First-principles data

Y₂MnCo₂ (Immm); TM; density of states within about 0.2 eV of the Fermi energy 1.080 states/eV per atom; spin polarization P close to the Fermi level -32.88 %; maximum local spin moment 2.707 μB
BiTe (Fm-3m); LDA; density of states within about 0.2 eV of the Fermi energy 0.740 states/eV per atom; average band velocity magnitude at EF 12.52 10⁵ m/s
ZrNbV₄ (F4̄3m); GGA-PBEsol; density of states within about 0.2 eV of the Fermi energy 1.720 states/eV per atom
TiCu₂Al (P4/mmm); HSE06; density of states within about 0.2 eV of the Fermi energy 0.591 states/eV per atom; average band velocity magnitude at EF 4.132 10⁵ m/s
HfMoV₄ (F4̄3m); HSE06; density of states within about 0.2 eV of the Fermi energy 1.153 states/eV per atom; elastic stiffness c11 150.9 GPa; elastic stiffness c12 227.1 GPa; elastic stiffness c44 25.28 GPa
WV3C4 (P-6m2), on the lattice of WMo3C4; BEEF-vdW; density of states within about 0.2 eV of the Fermi energy 1.056 states/eV per atom
AgGa₂Zn₅ (C2/m), fixed AgGa₂Al₅ cell; HSE03; density of states within about 0.2 eV of the Fermi energy 0.280 states/eV per atom
MgMoCu2 (P4/mmm); HISS; density of states within about 0.2 eV of the Fermi energy 0.344 states/eV per atom; average band velocity magnitude at EF 6.734 10⁵ m/s
CoPt (Pmma); HSE06; density of states within about 0.2 eV of the Fermi energy 0.386 states/eV per atom; spin polarization P close to the Fermi level -43.31 %; maximum local spin moment 2.466 μB [measured: CoPt (CuAuI type, P4/mmm): ordered moment 1.6 μB (for Co, atomically ordered)]
Sr2BiO2 (I4/mmm); AM05; density of states within about 0.2 eV of the Fermi energy 0.598 states/eV per atom
Ru₂PtAl₃ (Cmmm); HSE03; density of states within about 0.2 eV of the Fermi energy 0.163 states/eV per atom
SrPb4 (I4/mmm); TASK; density of states within about 0.2 eV of the Fermi energy 0.262 states/eV per atom